Computed values

crystal  space group  case  method  ionization potential [eV]
AlGa2PAs2  Imm2  (100)-oriented surface, 8.0 Å thin film  GGA-PBE  5.21
MgCdZnTe3  P3m1  (11-20)-oriented surface, 9.1 Å thin film  PBE+D3  5.46